Calculated properties

NaAlGe (P4/nmm) | revPBE+D3 | v_L: 4.86 km s⁻¹ | transverse sound speed c_T: 2.78 km s⁻¹ | θ_D: 336 K